Calculations on a Zn atom (neighbours O at 2.00, 2.00, 2.02 and 2.36 Å; nearest metal Zn at 2.73 Å; 2.25 Å from the defect) with the most spin in its sphere at an O vacancy (charge +1; the missing O was bonded to 4 Zn; nearest metals Zn at 1.8 Å, Zn at 2.2 Å, Zn at 2.2 Å, Zn at 2.5 Å and Zn at 3.3 Å) in amorphous oxide of Ga and Zn in the atomic ratio 1:2 with r2SCAN meta-GGA (remark: a learned potential made the glass; it may ionize in a larger cell; this form is never the stable one in HSE06) yield an integrated s spin density within the atom's PAW sphere of 0.043 electrons, an atomic p spin population (PAW sphere) of 0.023 electrons and a d-orbital spin population in the atom's PAW sphere of 0.011 electrons.
Calculations on an O atom (neighbours Zn at 1.86 Å (which has 3 O), In at 2.21 Å (6 O), In at 2.22 Å (5 O), In at 2.29 Å (5 O); 2.74 Å from the defect) at an O vacancy (charge +1; the missing O was bonded to 3 In and 1 Zn; nearest metals In at 2.0 Å, Zn at 2.1 Å, In at 2.3 Å, In at 2.3 Å and In at 3.7 Å) in amorphous InGaZnO_x (In/Ga/Zn molar ratio 2/1/1) with LAK on r2SCAN geometries (remark: a learned potential made the glass; it may ionize in a larger cell; this form is never the stable one in HSE06) yield an integrated s spin density within the atom's PAW sphere of 0.008 electrons and an atomic p spin population (PAW sphere) of 0.051 electrons.
Calculations on a Ga atom (neighbours O at 1.87, 1.90, 1.96, 1.96 and 2.02 Å; nearest metal In at 2.95 Å; 4.26 Å from the defect) at interstitial H (charge 0; as H on metal; nearest metals Zn at 1.8 Å, Ga at 2.7 Å, Zn at 2.8 Å, Ga at 3.1 Å and Ga at 3.2 Å) in amorphous InGaZnO4 generated with a cooling rate of 3 K/ps with r2SCAN meta-GGA (remark: a learned potential made the glass; this form is never the stable one in HSE06) yield an integrated s spin density within the atom's PAW sphere of 0.000 electrons, an atomic p spin population (PAW sphere) of 0.002 electrons and a d-orbital spin population in the atom's PAW sphere of 0.002 electrons.
With HSE06 on r2SCAN geometries, we obtain for a Zn atom (neighbours O at 1.94, 2.00, 2.04 and 2.44 Å; nearest metal Ga at 2.65 Å; 2.19 Å from the defect) at an O vacancy (charge +1; the missing O was bonded to 1 Ga and 2 Zn; nearest metals Ga at 1.5 Å, Zn at 2.1 Å, Zn at 2.2 Å, Ga at 2.9 Å and Ga at 3.2 Å) in amorphous oxide of Ga and Zn in the atomic ratio 1:1 (remark: a learned potential made the glass; this form is never the stable one in HSE06) an integrated s spin density within the atom's PAW sphere of 0.053 electrons, an atomic p spin population (PAW sphere) of 0.044 electrons and a d-orbital spin population in the atom's PAW sphere of 0.009 electrons.
Calculations on an In atom (neighbours O at 2.06, 2.11, 2.20, 2.23 and 2.43 Å; nearest metal Ga at 3.08 Å; 2.0 Å from the defect) at an O vacancy (charge +1; the missing O was bonded to 2 In and 1 Ga; nearest metals In at 1.9 Å, In at 2.0 Å, Ga at 2.3 Å, Ga at 3.6 Å and Ga at 3.6 Å) in amorphous oxide of In and Ga in the atomic ratio 1:1 with LAK on r2SCAN geometries (remark: a learned potential made the glass; this form is never the stable one in HSE06) yield an integrated s spin density within the atom's PAW sphere of 0.032 electrons, an atomic p spin population (PAW sphere) of 0.033 electrons and a d-orbital spin population in the atom's PAW sphere of 0.008 electrons.
Calculations on a Zn atom (neighbours O at 1.88, 1.93 and 1.95 Å; nearest metal In at 2.73 Å; 1.98 Å from the defect) at an O vacancy (charge +1; the missing O was bonded to 1 In and 3 Zn; nearest metals In at 1.6 Å, Zn at 2.0 Å, Zn at 2.2 Å, Zn at 2.6 Å and Zn at 3.0 Å) in amorphous InGaZnO_x (In/Ga/Zn molar ratio 5/1/6) with HSE06 on r2SCAN geometries (remark: a learned potential made the glass; this form is never the stable one in HSE06) yield an integrated s spin density within the atom's PAW sphere of 0.014 electrons, an atomic p spin population (PAW sphere) of 0.030 electrons and a d-orbital spin population in the atom's PAW sphere of 0.019 electrons.
With r2SCAN meta-GGA, we obtain for a Zn atom (neighbours O at 1.90, 1.93, 1.99 and 2.06 Å; nearest metal Ga at 2.71 Å; 4.25 Å from the defect) at an O vacancy (charge +1; the missing O was bonded to 2 Ga and 2 Zn; nearest metals Ga at 1.9 Å, Zn at 2.4 Å, Zn at 2.4 Å, Ga at 2.7 Å and Ga at 3.5 Å) in amorphous InGaZnO_x (In/Ga/Zn molar ratio 1/3/6) (remark: a learned potential made the glass; this form is never the stable one in HSE06) an integrated s spin density within the atom's PAW sphere of 0.001 electrons, an atomic p spin population (PAW sphere) of 0.002 electrons and a d-orbital spin population in the atom's PAW sphere of 0.002 electrons.
With LAK on r2SCAN geometries, we obtain for an In atom (neighbours O at 2.09, 2.13, 2.19, 2.20, 2.23 and 2.29 Å; nearest metal Zn at 2.99 Å; 5.05 Å from the defect) at an O vacancy (charge +1; the missing O was bonded to 1 Ga and 2 Zn; nearest metals Ga at 1.9 Å, Zn at 2.1 Å, Zn at 2.5 Å, Zn at 3.2 Å and Ga at 3.3 Å) in amorphous In-Ga-Zn oxide (In:Ga:Zn = 1:1:2) (remark: a learned potential made the glass; this form is never the stable one in HSE06) an integrated s spin density within the atom's PAW sphere of 0.002 electrons, an atomic p spin population (PAW sphere) of 0.002 electrons and a d-orbital spin population in the atom's PAW sphere of 0.001 electrons.
With r2SCAN meta-GGA, we obtain for an In atom (neighbours O at 2.10, 2.11, 2.11, 2.14 and 2.28 Å; nearest metal Zn at 3.11 Å; 4.27 Å from the defect) at interstitial H (charge 0; as H on metal; nearest metals Zn at 1.7 Å, In at 2.0 Å, Zn at 3.1 Å, In at 3.2 Å and Ga at 3.3 Å) in amorphous InGaZnO_x (In/Ga/Zn molar ratio 2/1/2) (remark: a learned potential made the glass; the structure isn't a minimum in HSE06; this form is never the stable one in HSE06) an integrated s spin density within the atom's PAW sphere of -0.003 electrons, an atomic p spin population (PAW sphere) of -0.002 electrons and a d-orbital spin population in the atom's PAW sphere of 0.002 electrons.
With r2SCAN meta-GGA, we obtain for a Ga atom (neighbours O at 1.87, 1.88, 1.89 and 1.89 Å; nearest metal Ga at 2.92 Å; 1.98 Å from the defect) at an O vacancy (charge +1; the missing O was bonded to 2 Ga and 1 Zn; nearest metals Ga at 1.9 Å, Ga at 2.0 Å, Zn at 2.5 Å, Ga at 3.0 Å and Ga at 3.2 Å) in amorphous oxide of Ga and Zn in the atomic ratio 5:1 (remark: a learned potential made the glass; this form is never the stable one in HSE06) an integrated s spin density within the atom's PAW sphere of 0.021 electrons, an atomic p spin population (PAW sphere) of 0.025 electrons and a d-orbital spin population in the atom's PAW sphere of 0.010 electrons.
With LAK on r2SCAN geometries, we obtain for a Zn atom (neighbours O at 1.97, 1.98, 2.01 and 2.04 Å; H at 1.82 Å; nearest metal Zn at 2.82 Å; 1.82 Å from the defect) at interstitial H (charge 0; as H on metal; nearest metals Zn at 1.8 Å, Zn at 1.8 Å, Zn at 2.7 Å, Zn at 2.9 Å and Zn at 2.9 Å) in amorphous oxide of Ga and Zn in the atomic ratio 1:5 (remark: a learned potential made the glass; this form is never the stable one in HSE06) an integrated s spin density within the atom's PAW sphere of -0.011 electrons, an atomic p spin population (PAW sphere) of -0.004 electrons and a d-orbital spin population in the atom's PAW sphere of 0.079 electrons.
With r2SCAN meta-GGA, we obtain for an O atom (neighbours Ga at 1.93 Å (which has 5 O), In at 2.27 Å (5 O), In at 2.28 Å (7 O), In at 2.34 Å (6 O); H at 1.87 Å; 1.87 Å from the defect) at interstitial H (charge 0; as H on metal; nearest metals In at 2.1 Å, Ga at 2.7 Å, In at 2.8 Å, In at 3.2 Å and Ga at 3.2 Å) in amorphous oxide of In and Ga in the atomic ratio 2:1 (remark: a learned potential made the glass; the structure isn't a minimum in HSE06; this form is never the stable one in HSE06) an integrated s spin density within the atom's PAW sphere of 0.012 electrons and an atomic p spin population (PAW sphere) of 0.210 electrons.
With HSE06 on r2SCAN geometries, we obtain for an In atom (neighbours O at 2.11, 2.18, 2.18, 2.22, 2.23 and 2.26 Å; nearest metal Ga at 3.06 Å; 4.13 Å from the defect) at interstitial H (charge 0; as H on metal; nearest metals Zn at 1.7 Å, Zn at 1.9 Å, Zn at 2.7 Å, In at 2.8 Å and Zn at 2.8 Å) in amorphous In-Ga-Zn oxide (In:Ga:Zn = 1:3:2) (remark: a learned potential made the glass; this form is never the stable one in HSE06) an integrated s spin density within the atom's PAW sphere of -0.001 electrons, an atomic p spin population (PAW sphere) of 0.000 electrons and a d-orbital spin population in the atom's PAW sphere of 0.001 electrons.
Calculations on an In atom (neighbours O at 2.05, 2.11, 2.18 and 2.28 Å; nearest metal Zn at 2.91 Å; 2.23 Å from the defect) at an O vacancy (charge +1; the missing O was bonded to 2 In and 1 Ga; nearest metals Ga at 1.7 Å, In at 2.2 Å, In at 2.4 Å, Ga at 3.2 Å and Zn at 3.4 Å) in amorphous InGaZnO_x (In/Ga/Zn molar ratio 3/1/2) with HSE06 on r2SCAN geometries (remark: a learned potential made the glass; it may ionize in a larger cell; this form is never the stable one in HSE06) yield an integrated s spin density within the atom's PAW sphere of 0.034 electrons, an atomic p spin population (PAW sphere) of 0.037 electrons and a d-orbital spin population in the atom's PAW sphere of 0.019 electrons.
With LAK on r2SCAN geometries, we obtain for an In atom (neighbours O at 2.09, 2.13, 2.16 and 2.20 Å; nearest metal Ga at 3.25 Å; 1.96 Å from the defect) with the most spin in its sphere at an O vacancy (charge +1; the missing O was bonded to 1 In and 2 Ga; nearest metals Ga at 1.8 Å, In at 2.0 Å, Ga at 2.5 Å, Ga at 3.4 Å and Ga at 3.5 Å) in amorphous oxide of In and Ga in the atomic ratio 1:5 (remark: a learned potential made the glass) an integrated s spin density within the atom's PAW sphere of 0.127 electrons, an atomic p spin population (PAW sphere) of 0.066 electrons and a d-orbital spin population in the atom's PAW sphere of 0.008 electrons.
Calculations on an In atom (neighbours O at 2.10, 2.12, 2.13 and 2.20 Å; nearest metal Ga at 3.13 Å; 2.39 Å from the defect) at an O vacancy (charge +1; the missing O was bonded to 2 In and 1 Ga; nearest metals Ga at 2.0 Å, In at 2.3 Å, In at 2.4 Å, Ga at 2.9 Å and In at 3.5 Å) in amorphous In-Ga oxide (In:Ga = 3:1) with r2SCAN meta-GGA (remark: a learned potential made the glass; it may ionize in a larger cell; this form is never the stable one in HSE06) yield an integrated s spin density within the atom's PAW sphere of 0.016 electrons, an atomic p spin population (PAW sphere) of 0.006 electrons and a d-orbital spin population in the atom's PAW sphere of 0.003 electrons.
With r2SCAN meta-GGA, we obtain for an In atom (neighbours O at 2.10, 2.13, 2.16, 2.17 and 2.37 Å; nearest metal Zn at 3.14 Å; 4.16 Å from the defect) at an O vacancy (charge +1; the missing O was bonded to 3 In and 1 Zn; nearest metals Zn at 1.8 Å, In at 2.1 Å, In at 2.2 Å, In at 2.8 Å and Zn at 3.0 Å) in amorphous In-Ga-Zn oxide (In:Ga:Zn = 5:1:3) (remark: a learned potential made the glass; it may ionize in a larger cell; this form is never the stable one in HSE06) an integrated s spin density within the atom's PAW sphere of 0.006 electrons, an atomic p spin population (PAW sphere) of 0.001 electrons and a d-orbital spin population in the atom's PAW sphere of 0.000 electrons.
Calculations on a Ga atom (neighbours O at 1.88, 1.90, 1.90 and 1.99 Å; nearest metal Ga at 2.76 Å; 2.0 Å from the defect) at an O vacancy (charge +1; the missing O was bonded to 3 Ga; nearest metals Ga at 1.7 Å, Ga at 2.0 Å, Ga at 2.8 Å, Ga at 3.1 Å and Ga at 3.4 Å) in non-crystalline Ga2O3 with r2SCAN meta-GGA (remark: a learned potential made the glass; it may ionize in a larger cell; this form is never the stable one in HSE06) yield an integrated s spin density within the atom's PAW sphere of 0.057 electrons, an atomic p spin population (PAW sphere) of 0.039 electrons and a d-orbital spin population in the atom's PAW sphere of 0.011 electrons.
Calculations on an O atom (neighbours Zn at 1.97 Å (which has 4 O), Zn at 2.03 Å (5 O), In at 2.16 Å (6 O), In at 2.17 Å (6 O); 2.36 Å from the defect) at interstitial H (charge 0; as H on metal; nearest metals Zn at 1.8 Å, Zn at 1.9 Å, Zn at 2.4 Å, In at 2.6 Å and In at 2.9 Å) in amorphous In-Zn oxide (In:Zn = 2:1) with LAK on r2SCAN geometries (remark: a learned potential made the glass; the structure isn't a minimum in HSE06; this form is never the stable one in HSE06) yield an integrated s spin density within the atom's PAW sphere of 0.003 electrons and an atomic p spin population (PAW sphere) of 0.071 electrons.
With HSE06 on r2SCAN geometries, we obtain for an O atom (neighbours Ga at 1.85 Å (which has 3 O), In at 2.11 Å (6 O), Ga at 2.14 Å (6 O), In at 2.27 Å (6 O); 3.99 Å from the defect) at an O vacancy holding one H (charge 0; as H on metal; the missing O was bonded to 1 In and 2 Ga; nearest metals Ga at 1.6 Å, Ga at 1.7 Å, In at 2.9 Å, Ga at 3.1 Å and Ga at 3.2 Å) in amorphous In-Ga oxide (In:Ga = 1:2) (remark: a learned potential made the glass; this form is never the stable one in HSE06) an integrated s spin density within the atom's PAW sphere of 0.004 electrons and an atomic p spin population (PAW sphere) of 0.053 electrons.
Calculations on an O atom (neighbours Ga at 1.80 Å (which has 3 O), Zn at 1.97 Å (4 O), In at 2.05 Å (5 O); 2.92 Å from the defect) at an O vacancy (charge +1; the missing O was bonded to 1 In, 1 Ga and 2 Zn; nearest metals Ga at 1.7 Å, Zn at 2.1 Å, Zn at 2.2 Å, In at 2.4 Å and Zn at 3.5 Å) in amorphous InGaZnO_x (In/Ga/Zn molar ratio 4/2/3) with LAK on r2SCAN geometries (remark: a learned potential made the glass; this form is never the stable one in HSE06) yield an integrated s spin density within the atom's PAW sphere of 0.005 electrons and an atomic p spin population (PAW sphere) of 0.050 electrons.
With HSE06 on r2SCAN geometries, we obtain for an In atom (neighbours O at 2.07, 2.10, 2.20, 2.26 and 2.31 Å; nearest metal Zn at 3.18 Å; 5.22 Å from the defect) at an O vacancy (charge +1; the missing O was bonded to 1 Ga and 3 Zn; nearest metals Ga at 1.8 Å, Zn at 1.9 Å, Zn at 2.4 Å, Zn at 2.4 Å and Zn at 3.3 Å) in amorphous InGaZnO_x (In/Ga/Zn molar ratio 2/1/3) (remark: a learned potential made the glass; it may ionize in a larger cell; this form is never the stable one in HSE06) an integrated s spin density within the atom's PAW sphere of 0.002 electrons, an atomic p spin population (PAW sphere) of 0.001 electrons and a d-orbital spin population in the atom's PAW sphere of 0.000 electrons.
Calculations on an In atom (neighbours O at 2.06, 2.08, 2.11, 2.11 and 2.25 Å; nearest metal In at 3.20 Å; 5.09 Å from the defect) at an O vacancy (charge +1; the missing O was bonded to 3 In and 1 Ga; nearest metals Ga at 1.9 Å, In at 2.3 Å, In at 2.5 Å, In at 2.8 Å and In at 3.5 Å) in amorphous InGaZnO_x (In/Ga/Zn molar ratio 10/1/1) with LAK on r2SCAN geometries (remark: a learned potential made the glass; this form is never the stable one in HSE06) yield an integrated s spin density within the atom's PAW sphere of 0.004 electrons, an atomic p spin population (PAW sphere) of 0.003 electrons and a d-orbital spin population in the atom's PAW sphere of 0.001 electrons.
Calculations on a Ga atom (neighbours O at 1.94, 1.94, 2.00 and 2.09 Å; nearest metal Zn at 2.90 Å; 1.97 Å from the defect) with the most spin in its sphere at an O vacancy holding two H (charge +1; as H2; the missing O was bonded to 1 In, 1 Ga and 1 Zn; nearest metals Ga at 2.0 Å, Zn at 2.0 Å, In at 2.9 Å, Ga at 3.1 Å and Ga at 3.2 Å) in amorphous In-Ga-Zn oxide (In:Ga:Zn = 1:2:1) with LAK on r2SCAN geometries (remark: a learned potential made the glass; this form is never the stable one in HSE06) yield an integrated s spin density within the atom's PAW sphere of 0.107 electrons, an atomic p spin population (PAW sphere) of 0.104 electrons and a d-orbital spin population in the atom's PAW sphere of 0.006 electrons.
With HSE06 on r2SCAN geometries, we obtain for an O atom (neighbours Zn at 1.95 Å (which has 4 O), Zn at 1.99 Å (4 O), Zn at 2.06 Å (4 O), In at 2.22 Å (4 O); 2.88 Å from the defect) at an O vacancy holding one H (charge 0; as H on metal; the missing O was bonded to 1 In and 3 Zn; nearest metals In at 1.9 Å, Zn at 1.9 Å, In at 2.4 Å, In at 2.6 Å and Zn at 3.2 Å) in amorphous oxide of In and Zn in the atomic ratio 1:2 (remark: a learned potential made the glass; it may ionize in a larger cell; this form is never the stable one in HSE06) an integrated s spin density within the atom's PAW sphere of 0.006 electrons and an atomic p spin population (PAW sphere) of 0.047 electrons.
With r2SCAN meta-GGA, we obtain for an H atom (neighbours Ga at 1.57 Å (which has 3 O), Zn at 1.66 Å (4 O); nearest O at 2.24 and 2.65 Å) at an O vacancy holding one H (charge 0; as H on metal; the missing O was bonded to 1 In, 2 Ga and 1 Zn; nearest metals Ga at 1.8 Å, Zn at 2.1 Å, In at 2.3 Å, Ga at 2.5 Å and Ga at 3.5 Å) in amorphous InGaZnO_x (In/Ga/Zn molar ratio 1/4/1) (remark: a learned potential made the glass; it may ionize in a larger cell; this form is never the stable one in HSE06) an integrated s spin density within the atom's PAW sphere of 0.003 electrons.